Simulation summary

Task: estimate the HSE06 result for Sr3TiFe2O9 [P4/mmm] (+0.8% uniaxial strain along [110]).
Answer: theoretical VBM–CBM gap 0.00 eV

Task: estimate the HSE06 result for Co2Ag2Rh3 [Cm] (remark: doubtful: the cell isn't fully relaxed).
Answer: E_f 0.01 eV atom⁻¹

Task: estimate the LAK result for Sr2Pd4As3Sb [P-4m2].
Answer: electronic DOS in a window of about ±0.2 eV centered on the Fermi energy 0.467 states/eV per atom

Q: What does GFN1-xTB (tight binding) give for Al3PAs2 [I-4m2]?
A: The cell volume per atom is 21.5 Å3/atom.

Task: estimate the PET-OMat-S (machine-learned potential) result for TaRu4Ge3 [I4/mmm].
Answer: E_f -0.27 eV atom⁻¹

Q: What does GW (G0W0@r²SCAN) give for MgHg2Zn3Se6 [Pmm2]?
A: The theoretical lowest direct bandgap is 1.429 eV and the median optical excitation energy is 5.804 eV.

Q: What does PBEsol give for CuInSi2O6 [R3] (remark: doubtful: the gap is so narrow that the bands may be inverted)?
A: The harmonic mean of the directional hole effective masses is 3.938 mₑ.

Q: What does RPA@r²SCAN give for Hf2MoIn [P4/mmm]?
A: The E_f is -0.22 eV atom⁻¹.

Task: estimate the r2SCAN result for TiMoSi2C4 [P3m1].
Answer: electronic DOS in a window of about ±0.2 eV centered on the Fermi energy 0.225 states/eV per atom, arithmetic mean of the Voigt and Reuss shear moduli 92.38 GPa, Hill Young's modulus EH 241.0 GPa, second-order elastic constant C11 359.6 GPa, second-order elastic constant C12 138.7 GPa and second-order elastic constant C13 122.1 GPa

Task: estimate the HSE06 result for CdHgZn4S6 [P3m1].
Answer: theoretical lowest direct bandgap 1.812 eV

Q: What does r2SCAN give for FeCo4Zn5 [P4/mmm]?
A: The theoretical VBM–CBM gap is 0.00 eV.

Q: What does HSE06+D3 give for InSH [Pm] (+1% uniaxial strain along [001])?
A: The theoretical VBM–CBM gap is 2.54 eV.

Task: estimate the SCAN result for RuIr [P-3m1] (-3% biaxial strain in the (0001) plane, other dimensions held).
Answer: mean carrier speed at the Fermi energy 5.977 10⁵ m/s, total energy per atom referenced to zero strain 76.87 meV/atom and mean in-plane stress (negative in compression) -33.43 GPa

Task: estimate the LAK result for Y2Ni4InSi3 [P-4m2].
Answer: theoretical VBM–CBM gap 0.00 eV

Q: What does MS-PBEl give for CsKIn2O2 [Cm] (remark: doubtful: it includes the strain energy of another functional's geometry)?
A: The E_f is -1.00 eV atom⁻¹.

Q: What does HSE06 give for an isolated sheet of WMo2S6?
A: The theoretical lowest direct bandgap is 2.127 eV and the harmonic mean of the directional hole effective masses is 0.471 mₑ.

Task: estimate the PBEsol result for VZn [P4/nmm] (remark: doubtful).
Answer: electronic DOS in a window of about ±0.2 eV centered on the Fermi energy 0.811 states/eV per atom and mean carrier speed at the Fermi energy 2.643 10⁵ m/s

Task: estimate the r2SCAN result for SRO (SrRuO3) [P21/m] (remark: doubtful).
Answer: effective mass of electrons 3.03 mₑ

Q: What does PBEsol give for NaBa2O6I [Fm-3m]?
A: The E_f is -1.98 eV atom⁻¹.

Task: estimate the SCAN result for BaPbAl4Se4Te4 [C222].
Answer: harmonic mean of the directional hole effective masses 0.511 mₑ and median optical excitation energy 4.895 eV

Q: What does PET-OMAD-S (machine-learned potential) give for Mo6Ni7 [R-3m] (+3% uniaxial strain along [1-100])?
A: The cell volume per atom is 12.6 Å3/atom.

Task: estimate the r2SCAN result for Li2MgY3S6 [C2/m].
Answer: cell parameter a 6.665 Å, unit-cell edge length b 11.55 Å, cell length c 6.586 Å, theoretical density 3.460 g/cm^3, average nearest-neighbour interatomic distance 2.674 Å and lattice parameter β (conventional cell) 109.6 degrees

Q: What does HSE06 give for Sc2GaSb [Cmcm] (-3.6% uniaxial strain along [001])?
A: The theoretical VBM–CBM gap is 0.00 eV.

Q: What does HSE06 give for Rb2K2ZnP2 [R-3m]?
A: The theoretical VBM–CBM gap is 1.56 eV.